harmonic transition-state theory on RPBE//rev-vdW-DF2 predicts that the reaction TiBr4* + H* → TiBr3* + HBr* on Si-terminated C49-TiSi2(021) (axes a < c < b) (remark: the surface itself rearranges; probably too high; only an estimate, as no saddle converged) has a log10 of the backward rate constant in s⁻¹ (300 °C, per site at unit coverages) of 13.1.

harmonic transition-state theory on r2SCAN+rVV10//rev-vdW-DF2 predicts that the loss of one B atom from adsorbed BN(CH3)2 to the Mo(111) surface, leaving N(CH3)2* and B* (remark: the same calculation in rev-vdW-DF2 missed its lab check on barriers; a lower minimum than the products' lies just after the saddle) has a log10 of the backward rate constant in s⁻¹ (300 °C, per site at unit coverages) of 3.3.

harmonic transition-state theory on rev-vdW-DF2 predicts that SiH4* → SiH3* + H* on Rh(111) precovered with 4.0 Cl/nm² (1.01 nm² surface supercell) (remark: this method missed its lab check on clean surfaces' barriers; an adsorbed state may be short-lived; no saddle was found on the path; further bonds break past the saddle) has a log10 of the backward rate constant in s⁻¹ (300 °C, per site at unit coverages) of -1.8.

harmonic transition-state theory on optB88-vdW//rev-vdW-DF2 gives the reaction AlClI2* → AlI2* + Cl* on Al/Co-terminated CoAl(110) (remark: the same calculation in rev-vdW-DF2 missed its lab check on barriers; a bond is so stretched that an adsorbate may be little more than its pieces) a log10 of the backward rate constant in s⁻¹ (300 °C, per site at unit coverages) of 6.4.

harmonic transition-state theory on RPBE//rev-vdW-DF2 predicts that the conversion of surface-bound Al(CH3)3Cl and RuCl(CO)3 into surface-bound Ru(CH3)Cl(CO)3 and Al(CH3)2Cl on Ru(0001) (remark: close to its periodic image, so may depend on the cell's size; the barrier may be far too high, as the path may not begin at the reactant's lowest pose; the path may not begin at the reactant's pose; only an estimate, as no saddle converged) has a log10 of the backward rate constant in s⁻¹ (300 °C, per site at unit coverages) of 1.6.

harmonic transition-state theory on optB88-vdW//rev-vdW-DF2 predicts that the reaction Mo(NH2)* → Mo(NH)* + H* on Mo/N-terminated β-Mo2N(001) (remark: the same calculation in rev-vdW-DF2 missed its lab check on barriers; the program warned about an electronic state) has a log10 of the backward rate constant in s⁻¹ (300 °C, per site at unit coverages) of 2.3.

harmonic transition-state theory on r2SCAN+rVV10//rev-vdW-DF2 predicts that CCN* -> CN* + C* at the Si-terminated tetragonal MoSi2 (112) surface (remark: the same calculation in rev-vdW-DF2 missed its lab check on barriers; the surface itself rearranges) has a log10 of the backward rate constant in s⁻¹ (300 °C, per site at unit coverages) of 4.4.

harmonic transition-state theory on optB88-vdW//rev-vdW-DF2 predicts that CH3NH_ads → CH2NH_ads + H_ads on silicon-terminated TaSi2(10-12) (remark: the same calculation in rev-vdW-DF2 missed its lab check on barriers; the surface itself rearranges) has a log10 of the backward rate constant in s⁻¹ (300 °C, per site at unit coverages) of 2.1.